dried amorphous SiO2, with strained, exposed Si and 1.4 free OH per nm², surface O atom (bonded to Si, and to C of the adsorbate; 0.2 Å below the adsorbate-free surface's top heavy atom) beside reacted MeCHO (inserted into a surface Si-O bond), coverage 0.69 per nm² / r2SCAN+rVV10 (remark: one small patch, and a learned potential made the glass; the surface is metastable, as it has a lower form; other products may be lower) / bonded O–Si distance 1.61 Å / O(surface)-C(adsorbate) bond distance 1.41 Å